DFT results

DD-PBE0 run on F occupying the oxygen site in a-InGaZnO4 cooled from the melt at 3 K/ps, at an O site originally bonded to Ga at 1.90 Å, Zn at 1.92 Å, Zn at 2.01 Å, In at 2.30 Å (remark: a learned potential made the glass; not checked against measurements; one site in one model) finished: energy change on filling the oxygen vacancy from ½F2 (charge 0 before and +1 after, Fermi level at the conduction band edge, negative if favourable) = -3.81 eV, energy change on filling the oxygen vacancy from ½F2 (charge +2 before and +1 after, Fermi level at the conduction band edge, negative if favourable) = -4.39 eV